Simulation summary

SnZnAu₁₄ in P4/mmm, tetragonal / r2SCAN meta-GGA / permittivity at 633 nm (ε1) -12 / permittivity at 633 nm (ε2) 7.1
BiPtZr₆ in Pm3̄, cubic / r2SCAN meta-GGA / formation energy -0.4 eV per atom
PbCdSe₂O₈ in R3̄, rhombohedral / r2SCAN meta-GGA / electron mass (in the ab plane) 0.52 m_e / electron mass (along c) 1.1 m_e
SrIrSbO6 in P-31c / r2SCAN meta-GGA / field gradient Vzz (Sr) -3.33 ×10²¹ V/m² / field gradient's asymmetry (Sr) 0.00 / quadrupole coupling size (Sr) 24.5 MHz / highest NQR line (Sr) 4.09 MHz / field gradient Vzz (Sb) 6.51 ×10²¹ V/m² / field gradient's asymmetry (Sb) 0.00